Computed values

ordered W₀.₅Mo₀.₅Ni [No. 123], Zr on the W site (ZrW), 1 of 8 replaced | DFT-r2SCAN | mean density of states in a window of roughly ±0.4 eV centred on E_F: 0.880 states/eV per atom
ordered Ba₀.₇₅Sr₀.₂₅Mg [No. 123], neutral Mg monovacancy (VMg) (14-fold site), supercell size: 32 atoms | DFT-HSE06 | mean density of states in a window of roughly ±0.4 eV centred on E_F: 0.856 states/eV per atom
NbSn₃S₈ [No. 12] | rVV10 | mean density of states in a window of roughly ±0.4 eV centred on E_F: 0.252 states/eV per atom | Hill-averaged shear modulus G_H: 20.81 GPa | Young's modulus (Voigt–Reuss–Hill average): 52.52 GPa | Voigt-Reuss-Hill Poisson ratio ν_VRH: 0.262
CrRh₆Ga [No. 123] | rMS-RPBEl | mean density of states in a window of roughly ±0.4 eV centred on E_F: 0.913 states/eV per atom | near-E_F spin polarization: 14.01 % | largest atomic spin magnetic moment: 1.958 μ_B